{"compound": "TaVSi", "space_group": "P4/nmm", "system": "(001) surface", "method": "r2SCAN", "work function φ [eV]": 3.78}
{"compound": "CsCl-type PdAl", "system": "(110) facet", "method": "r2SCAN", "work function φ [eV]": 4.84}